Computed values

We ran r2SCAN meta-GGA on ScPtCd (#107) and found that its density is 10.54 g/cm³, its mean distance to the nearest neighbour is 2.802 Å, its lattice constant a is 3.500 Å, its lattice constant c is 9.066 Å and its mean distance from the Cd site to its 10 nearest neighbours is 2.953 Å. When CaF2-type CoSi₂ (+2% biaxial strain in the (111) plane) is calculated with DFT-LDA, the resistivity times mean free path, ρλ (in the basal plane) is 9.452 10⁻¹⁶ Ω m², the resistivity times mean free path, ρλ (along c) is 9.102 10⁻¹⁶ Ω m², the energy relative to the unstrained cell is 11.34 meV/atom and the mean in-plane stress, positive in tension is 7.081 GPa. We ran DFT (PBEsol) on Nb₄ZnC₂P (#187) and found that its volume is 14 Å³ per atom. When Pb₃P₄ (#215) is calculated with PET-OMat-S (machine-learned potential), the energy of formation is 0.4 eV per atom. We ran HISS on BeZn₃S₂Se₂ (#6) and found that its mean electron mass is 0.23 electron masses. When Cs2SrZnI2Br4 (I4/mmm) is calculated with HSE06 hybrid DFT, the energy of formation is -1.7 eV per atom. When In₆GaNAs₆ (#160) is calculated with r2SCAN meta-GGA, the energy of formation is -0.2 eV per atom. We ran r²SCAN+SOC on Hf₂Ta₂C₃N (#47) and found that its density of states within about 0.2 eV of the Fermi level is 0.209 states/eV per atom. When NbZr3C2N2 (Cmmm) is calculated with optB88-vdW, the density of states within about 0.2 eV of the Fermi level is 0.328 states/eV per atom. When Cd3HgSe4 (I-42m) is calculated with DFT (PBEsol), the volume is 28 Å³ per atom. When Ir₂AgAuSn₈ (#139) is calculated with r2SCAN meta-GGA, the density of states within about 0.4 eV of the Fermi level is 0.396 states/eV per atom, the highest zone-centre vibration of the computed cell is 169.4 cm⁻¹ and the energy of mixing from IrAuSn4 and IrAgSn4 in the P4/mmm structure is 0.740 meV/atom. When Ta₃InC (#63) is calculated with OFR2, the calculated band gap is 0.0 eV. When Ba2Sb2O2Te3 (C2/m) is calculated with DFT (PBEsol), the shear modulus (Hill average) is 20.62 GPa, the Young's modulus (Hill average) is 51.55 GPa, the highest zone-centre vibration of the computed cell is 543.8 cm⁻¹, the Poisson's ratio (Hill average) is 0.250, the longitudinal speed of sound in a polycrystal is 3.195 km/s and the transverse speed of sound in a polycrystal is 1.845 km/s. When KCa₂InBr₆ (#146) is calculated with DFT-LDA, the calculated band gap is 3.1 eV. We ran DFT (PBEsol) on V₂Al (#63) (at 3 GPa) and found that its calculated band gap is 0.0 eV. When Sc₃GaO (#47) is calculated with MS2, the energy of formation is -1.5 eV per atom. When MgPbP2O8 (C2/m) is calculated with DFT (PBEsol) (remark: doubtful), the static permittivity is 10. When InGa₅Sb₆ (#156) (-3% biaxial strain in the (10-10) plane) is calculated with r²SCAN+D3(BJ), the energy relative to the unstrained cell is 19.70 meV/atom and the mean in-plane stress, positive in tension is -3.691 GPa. When SnGe₄Se₆ (#12) is calculated with AM05, the density of states within about 0.4 eV of the Fermi level is 0.309 states/eV per atom. We ran rMS-RPBEl on NdIr2 (Fd-3m) and found that its density of states within about 0.2 eV of the Fermi level is 1.786 states/eV per atom, its spin polarisation near the Fermi level is 73.83 % and its largest spin moment on one atom is 2.933 μB. When Fe₂Co (#164) is calculated with r2SCAN meta-GGA (remark: without LO-TO splitting), the top optical phonon is 305 cm⁻¹. When KAg₂PTe₄ (#121) is calculated with HSE06 hybrid DFT, the mean electron mass is 0.61 electron masses. When wurtzite-derived Zn₂PN₃ (+1% biaxial strain in the (010) plane) is calculated with r2SCAN meta-GGA, the static permittivity is 11. When CaCo2SiSb (I4mm) (+2.4% biaxial strain in the (001) plane) is calculated with DFT (PBEsol) (remark: without LO-TO splitting), the top optical phonon is 376 cm⁻¹.